[HSE06 ΔSCF on r2SCAN+rVV10 geometries] α-cristobalite SiO2(101) with 4.9 single silanols per nm², O atom (in C4H10O2Sb; bonded to C and Sb) of the adsorbed product of the step O-H* + Sb(OEt)3 → O-Sb(OEt)2* + EtOH, coverage 0.61 per nm² (remark: not checked against measurements; the product may have lower forms; less sure, as electrons probably drifted into a level that the hole pulls down): core-level O 1s binding-energy shift (relative to O bonded to C and Sb in gaseous Sb(OEt)3) = -0.13 eV
[r2SCAN ΔSCF on HSE06 geometries] SiO2/4H-SiC(11-20) interface, O atom (bonded to 2 Si at 1.58 to 1.59 Å with an angle of 161°; 4.7 Å from the defect's centre; 4.9 Å into the amorphous SiO2 from the interface) at an O vacancy (charge 0; 2.0 Å into the amorphous SiO2 from the interface) in a stack (remark: atoms' shifts narrowly missed their lab check; one small model of the interface): O 1s core-electron binding energy shift (ΔCEBE), zeroed at the interior average of the amorphous SiO2 film without the defect = -0.04 eV
[HSE06 ΔSCF] SiO2 on Si(110), added O atom (bonded to 2 Si at 1.61 to 1.65 Å with an angle of 138°; 0.7 Å into the Si from the interface) at interstitial O (charge 0; 0.7 Å into the Si from the interface) in a stack (remark: atoms' shifts narrowly missed their lab check; one small model of the interface; includes this model's interface dipole): O 1s core-electron binding energy shift (ΔCEBE), zeroed at the interior average of the amorphous SiO2 film without the defect = -1.52 eV
[PBEsol ΔSCF on HSE06 geometries] a-Al2O3 on a-SiO2, O atom (bonded to 1 Si at 1.66 Å and 2 Al at 1.79 to 1.93 Å; 3.3 Å from the defect's centre; 0.2 Å into the amorphous Al2O3 from the interface) at an O vacancy with added 2 H (charge 0; 0.8 Å into the amorphous Al2O3 from the interface) in a stack (remark: atoms' shifts narrowly missed their lab check; one small model of the interface): O 1s core-electron binding energy shift (ΔCEBE), zeroed at the interior average of the amorphous Al2O3 film without the defect = 0.24 eV, initial-state part of ΔEB(O 1s) w.r.t. the mean EB of interior sites in amorphous Al2O3 with the defect absent = 0.06 eV, final-state relaxation component of the oxygen 1s photoemission shift from the average line inside the amorphous Al2O3 before the defect is introduced = 0.18 eV